DFT results

1. cubic PbS (110)/monoclinic InTaO4 (110) heterojunction, lattice match 2: r²SCAN+rVV10 with HSE06 band edges VBO (film − the substrate) 3.15 eV, CBO (film − the substrate) -1.77 eV
2. R-3m RbTmO2(0001) on P42/mnm SnO2(101): r²SCAN+rVV10 with HSE06 band edges (remark: 4f levels left out) VBO (film − the substrate) 2.30 eV, CBO (film − the substrate) 4.56 eV
3. cubic Si (110)/cubic Cu3NbS4 (110) heterojunction, lattice match 2: r²SCAN+rVV10 with HSE06 band edges VBO (film − the substrate) 1.16 eV, CBO (film − the substrate) -0.302 eV
4. P-43m Cu3VSe4(100) on P4mm BaTiO3(100): r²SCAN+rVV10 with HSE06 band edges VBO (film − the substrate) 0.222 eV, CBO (film − the substrate) -1.37 eV
5. cubic SrSe (100)/rhombohedral AlF3 (01-12) heterojunction: r²SCAN+rVV10 with HSE06 band edges VBO (film − the substrate) 7.04 eV, CBO (film − the substrate) -0.763 eV
6. orthorhombic ZrO2 (100)/tetragonal Ba2ZrS4 (001) heterojunction: r²SCAN+rVV10 with HSE06 band edges VBO (film − the substrate) -2.02 eV, CBO (film − the substrate) 2.12 eV
7. cubic CdTe (111)A/tetragonal TaBO4 (110) heterojunction, lattice match 2: r²SCAN+rVV10 with HSE06 band edges VBO (film − the substrate) 4.61 eV, CBO (film − the substrate) 0.607 eV
8. cubic MgO (100)/cubic HfPdSn (110) heterojunction, lattice match 3: r²SCAN+rVV10 with HSE06 band edges VBO (film − the substrate) -3.48 eV, CBO (film − the substrate) 2.64 eV
9. hexagonal MoS2 (0001)/tetragonal Cu2WS4 (001) heterojunction: r²SCAN+rVV10 with HSE06 band edges VBO (film − the substrate) 0.649 eV, CBO (film − the substrate) -0.207 eV
10. P-3m1 Nd2O2Se(0001) on P4/nmm LaOF(101): r²SCAN+rVV10 with HSE06 band edges (remark: 4f levels left out) VBO (film − the substrate) 1.80 eV, CBO (film − the substrate) -1.62 eV
11. cubic PbTe (100)/TiO2 (100) (P42/mnm) heterojunction: r²SCAN+rVV10 with HSE06 band edges VBO (film − the substrate) 3.06 eV, CBO (film − the substrate) 0.0749 eV
12. tetragonal Ga2Te5 (100)/cubic CeO2 (111) heterojunction: r²SCAN+rVV10 with HSE06 band edges VBO (film − the substrate) 1.09 eV, CBO (film − the substrate) -0.892 eV
13. P63/mmc LaSeF(10-10) on P21/c HfO2(111): r²SCAN+rVV10 with HSE06 band edges VBO (film − the substrate) 2.33 eV, CBO (film − the substrate) -0.892 eV
14. hexagonal MoTe2 (0001)/orthorhombic InBr (111) heterojunction: r²SCAN+rVV10 with HSE06 band edges VBO (film − the substrate) -0.570 eV, CBO (film − the substrate) -0.667 eV
15. SiO2 (100) (I-42d)/cubic BaSnO3 (110) heterojunction: r²SCAN+rVV10 with HSE06 band edges VBO (film − the substrate) -1.53 eV, CBO (film − the substrate) 3.72 eV
16. Fm-3m Li2Te(111) on P41212 TeO2(100): r²SCAN+rVV10 with HSE06 band edges VBO (film − the substrate) 2.05 eV, CBO (film − the substrate) 0.840 eV